Formula  Symmetry  Functional  Result
ZrV2SnSe8  P2/m  r2SCAN+D3(BJ)  DOS within ~0.4 eV of E_F 0.508 states/eV per atom; spin polarization near E_F 61.96 %; highest spin magnetic moment among all atomic sites 1.551 μ_B
monoclinic lanthanum yttrium scandium oxide La3YSc2O9  Cm  r²SCAN  cell length a 13.11 Å; unit-cell parameter b 3.880 Å; length of lattice vector c 9.587 Å